DFT results

* CuAgAsP<sub>3</sub> (space group P2<sub>1</sub>/c): perturbation theory (r²SCAN) high-frequency dielectric constant used as input to AMSET 15.5
* Ba<sub>4</sub>PtP<sub>2</sub> (space group I-42d), temperature: 600, bands: hse06, carriers: electrons, doping: 19: perturbation theory (r²SCAN) high-frequency dielectric constant used as input to AMSET 10.5
* stannite Cu2CdSiTe4 (space group I-42m), temperature: 900, bands: hse06, carriers: electrons, doping: 19: perturbation theory (r²SCAN) high-frequency dielectric constant used as input to AMSET 10.8
* SnGeTe<sub>2</sub> (space group R3m): perturbation theory (r²SCAN) high-frequency dielectric constant used as input to AMSET 21.2